InScZnSe4 in C2/c was studied in r2SCAN+rVV10, where its enthalpy of formation equals -1.12 eV per atom.
RhSc2 in P4/mmm was studied in r2SCAN, where its enthalpy of formation equals -0.69 eV per atom.
Within r2SCAN+rVV10, Sn3Cu2SiN4 in P21 is found to have a calculated density of 5.09 g/cm³, an E_compound − E_competing phases of 163 meV atom⁻¹, a cohesive energy per atom of 4.43 eV per atom and a DOS at EF of 0.24 per eV per atom.
Within r2SCAN+rVV10, AgMg3Sb3 in P3m1 is found to have an enthalpy of formation of -0.32 eV per atom.